DFT results

1. triclinic HfZr$_7$Mo$_4$O$_{16}$(PO$_4$)$_8$ [P1, no. 1]: HSE06 heat of formation -2.77 eV atom⁻¹